DFT results

| Crystal | Symmetry | Case | Theory | Remark | Result |
|---|---|---|---|---|---|
| Cd4HgS4Se | No. 44 | - | r2SCAN | - | volume 26.2 Å³/atom |
| VMoSiGe3 | No. 8 | - | PET-OMat-S (machine-learned potential) | - | shear modulus (Hill average) 117.1 GPa; Young's modulus (Hill average) 279.3 GPa; highest zone-centre vibration of the computed cell 308.4 cm⁻¹; energy of mixing from VMoGe4 and VMoSi4 in the Cmme structure 27.48 meV/atom; Poisson's ratio (Hill average) 0.193; longitudinal speed of sound in a polycrystal 6.440 km/s |
| Y4PtIn3 | No. 123 | gold dopant on a platinum site, on 1 of 4 sublattice sites | r2SCAN+SOC | - | density of states within about 0.4 eV of the Fermi level 0.548 states/eV per atom |
| Hg2Zn4S5Se | No. 156 | neutral mercury-site vacancy (site 2 of 2), 36 atoms per supercell | TASK | doubtful: the moment doesn't fit the electron count, so bands are partly filled on this k-mesh | net spin moment of the cell 0.818 μB; largest spin moment on one atom 0.100 μB |